Compound, Symmetry, System, Method, Remark, Free-to-bound emission linewidth at 0 K (hole capture in charge state -2) [eV]
monoclinic HfO2, P21/c, "interstitial C, net spin 1 μB at charge -1 and 0 μB at charge -2, in a metastable form at charge -1", HSE06 hybrid DFT, one charge is never the lowest (negative U); the host also self-traps holes; such values missed their lab check, 0.52